WC run on Ti2ZrY3N6 (space group C2/m) (remark: doubtful: it includes the strain energy of another functional's geometry) finished: YTiN2–YZrN2 mixing energy (R-3m endmembers as reference) = 15.09 meV atom⁻¹